Computed values

## C6H8ClNO [P2_1/c, No. 14]
r2SCAN+rVV10 results
N 2p orbital occupancy per atom: 3.9
DOS-weighted average of E − E_VBM over occupied N 2p states: -8.24 eV
Cl 3p orbital occupancy per atom: 5.7
DOS-weighted average of E − E_VBM over occupied Cl 3p states: -1.60 eV

## Al8Zr3Sc [R3m, No. 160]
r2SCAN results
Sc 3d orbital occupancy per atom: 1.9
mean energy of the filled scandium 3d states measured from the Fermi level: -1.60 eV
Zr 4d orbital occupancy per atom: 3.2
mean energy of the filled zirconium 4d states measured from the Fermi level: -1.78 eV
Al 3p orbital occupancy per atom: 2.3
mean energy of the filled aluminum 3p states measured from the Fermi level: -3.72 eV

## Al2Au3 [Pnma, No. 62]
r2SCAN results
Au 5d orbital occupancy per atom: 9.6
mean energy of the filled gold 5d states measured from the Fermi level: -5.42 eV
Al 3p orbital occupancy per atom: 2.3
mean energy of the filled aluminum 3p states measured from the Fermi level: -4.36 eV

## BaSrNbWO6 [F-43m]
r2SCAN+U results
O 2p orbital occupancy per atom: 5.0
DOS-weighted average of E − E_VBM over occupied O 2p states: -4.93 eV

## Fe3CaTl2F12 [C2/m, No. 12]
r2SCAN+U results
F 2p orbital occupancy per atom: 5.7
DOS-weighted average of E − E_VBM over occupied F 2p states: -5.25 eV

## C32H26CoF6N4O6 [P-1]
r2SCAN+rVV10 results
C 2p orbital occupancy per atom: 2.6
DOS-weighted average of E − E_VBM over occupied C 2p states: -6.09 eV
O 2p orbital occupancy per atom: 4.8
DOS-weighted average of E − E_VBM over occupied O 2p states: -4.68 eV
F 2p orbital occupancy per atom: 5.0
DOS-weighted average of E − E_VBM over occupied F 2p states: -7.34 eV

## Sn4Pt3NiLa2 [P-4m2, No. 115]
r2SCAN results
Pt 5d orbital occupancy per atom: 9.0
mean energy of the filled platinum 5d states measured from the Fermi level: -3.68 eV
Sn 5s orbital occupancy per atom: 1.4
mean energy of the filled tin 5s states measured from the Fermi level: -7.94 eV
Sn 5p orbital occupancy per atom: 2.8
mean energy of the filled tin 5p states measured from the Fermi level: -3.31 eV

## Zn3Mn2Si4O14 [C2/c]
r2SCAN+U results
Zn 3d orbital occupancy per atom: 9.9
DOS-weighted average of E − E_VBM over occupied Zn 3d states: -5.20 eV
Mn 3d orbital occupancy per atom: 4.9
DOS-weighted average of E − E_VBM over occupied Mn 3d states: -3.36 eV
Si 3p orbital occupancy per atom: 0.9
DOS-weighted average of E − E_VBM over occupied Si 3p states: -5.58 eV

## ZrNa2Rb2Te4 [C222, No. 21]
r2SCAN+rVV10 results
Rb 4p orbital occupancy per atom: 6.0
DOS-weighted average of E − E_VBM over occupied Rb 4p states: -11.42 eV
Zr 4d orbital occupancy per atom: 2.9
Te 5s orbital occupancy per atom: 1.8
DOS-weighted average of E − E_VBM over occupied Te 5s states: -9.95 eV
Te 5p orbital occupancy per atom: 4.9

## CoP4O11 [P2_1/c, No. 14]
r2SCAN+U results
Co 3d orbital occupancy per atom: 7.1
DOS-weighted average of E − E_VBM over occupied Co 3d states: -2.16 eV
P 3p orbital occupancy per atom: 1.1
DOS-weighted average of E − E_VBM over occupied P 3p states: -7.14 eV
O 2p orbital occupancy per atom: 4.9
DOS-weighted average of E − E_VBM over occupied O 2p states: -4.48 eV

## Zn2Pt5Mg [I4/mmm, No. 139]
r2SCAN results
Pt 5d orbital occupancy per atom: 9.2
mean energy of the filled platinum 5d states measured from the Fermi level: -3.21 eV
Zn 3d orbital occupancy per atom: 10
mean energy of the filled zinc 3d states measured from the Fermi level: -7.39 eV

## C10H12MnN2O8S2 [P21/c]
r2SCAN+rVV10 results
C 2p orbital occupancy per atom: 2.6
DOS-weighted average of E − E_VBM over occupied C 2p states: -5.83 eV
O 2p orbital occupancy per atom: 4.9
DOS-weighted average of E − E_VBM over occupied O 2p states: -5.00 eV
S 3p orbital occupancy per atom: 1.3
DOS-weighted average of E − E_VBM over occupied S 3p states: -8.02 eV

## PaInMn2O6 [R3, No. 146]
r2SCAN+U results
Mn 3d orbital occupancy per atom: 5.2
DOS-weighted average of E − E_VBM over occupied Mn 3d states: -2.25 eV
In 5s orbital occupancy per atom: 0.6
DOS-weighted average of E − E_VBM over occupied In 5s states: -5.81 eV
In 5p orbital occupancy per atom: 0.7
DOS-weighted average of E − E_VBM over occupied In 5p states: -4.22 eV

## ZnLa2Se4 [Fd-3m, No. 227]
r2SCAN+rVV10 results
La 5d orbital occupancy per atom: 1.8
La 4f orbital occupancy per atom: 0.2
DOS-weighted average of E − E_VBM over occupied La 4f states: -0.80 eV
Zn 3d orbital occupancy per atom: 10
DOS-weighted average of E − E_VBM over occupied Zn 3d states: -6.15 eV
Se 4p orbital occupancy per atom: 4.8

## V2MnK2O7 [P-42_1m, No. 113]
r2SCAN+U results
O 2p orbital occupancy per atom: 4.9
DOS-weighted average of E − E_VBM over occupied O 2p states: -3.25 eV

## SnPd8Ge2 [C2/m, No. 12]
r2SCAN results
Pd 4d orbital occupancy per atom: 9.3
mean energy of the filled palladium 4d states measured from the Fermi level: -2.97 eV
Sn 5s orbital occupancy per atom: 1.4
mean energy of the filled tin 5s states measured from the Fermi level: -8.09 eV
Sn 5p orbital occupancy per atom: 2.6
mean energy of the filled tin 5p states measured from the Fermi level: -3.71 eV

## HgNa2F4 [I4_1/amd, No. 141]
r2SCAN results
Hg 5d orbital occupancy per atom: 9.9
DOS-weighted average of E − E_VBM over occupied Hg 5d states: -3.81 eV
F 2p orbital occupancy per atom: 5.8
DOS-weighted average of E − E_VBM over occupied F 2p states: -2.10 eV

## HfTi4In [Cmmm]
r2SCAN results
In 5p orbital occupancy per atom: 2.7
mean energy of the filled indium 5p states measured from the Fermi level: -2.58 eV

## double perovskite IrCoLa2O6
r2SCAN+U results
Ir 5d orbital occupancy per atom: 6.7
DOS-weighted average of E − E_VBM over occupied Ir 5d states: -3.38 eV
O 2p orbital occupancy per atom: 4.9
DOS-weighted average of E − E_VBM over occupied O 2p states: -3.81 eV

## Hg2BrF [Cm, No. 8]
r2SCAN+rVV10 results
Hg 5d orbital occupancy per atom: 9.9
DOS-weighted average of E − E_VBM over occupied Hg 5d states: -5.45 eV
Br 4p orbital occupancy per atom: 5.6
DOS-weighted average of E − E_VBM over occupied Br 4p states: -2.16 eV
F 2p orbital occupancy per atom: 5.7
DOS-weighted average of E − E_VBM over occupied F 2p states: -3.05 eV

## Sn2Rb2O3 [R-3m, No. 166]
r2SCAN results
O 2p orbital occupancy per atom: 5.1
DOS-weighted average of E − E_VBM over occupied O 2p states: -3.46 eV

## Al3Ga2O8 [C2/m, No. 12]
r2SCAN results
Ga 4s orbital occupancy per atom: 0.5
mean energy of the filled gallium 4s states measured from the Fermi level: -6.07 eV
Ga 4p orbital occupancy per atom: 0.8
mean energy of the filled gallium 4p states measured from the Fermi level: -3.90 eV
Al 3p orbital occupancy per atom: 0.6
mean energy of the filled aluminum 3p states measured from the Fermi level: -3.89 eV

## ScPb2CsBr8 [P-1, No. 2]
r2SCAN+rVV10 results
Br 4p orbital occupancy per atom: 5.4
DOS-weighted average of E − E_VBM over occupied Br 4p states: -1.52 eV

## Pa3MnBa4O12 [Im-3m, No. 229]
r2SCAN results
Ba 5p orbital occupancy per atom: 5.9
mean energy of the filled barium 5p states measured from the Fermi level: -15.33 eV
Mn 3d orbital occupancy per atom: 5.2
mean energy of the filled manganese 3d states measured from the Fermi level: -3.61 eV
Pa 6d orbital occupancy per atom: 1.6
mean energy of the filled protactinium 6d states measured from the Fermi level: -6.64 eV